Compound & Symmetry & Case & Theory & Remark & Result \\
\hline
copper & Fm$\bar{3}$m & Ta-Cl complex formed by replacing two Cu atoms with one Ta and one Cl, 108-site supercell, 4.01 Å apart, on lattice sites 3.57 Å apart, sharing no host neighbours & r2SCAN & - & shortest Cl-Cu distance 2.39 Å; displacement of Cl off the lattice site 0.40 Å \\
zincblende copper monochloride & - & - & rev-vdW-DF2 & has imaginary modes & shortest Cl-Cu distance 2.331 Å \\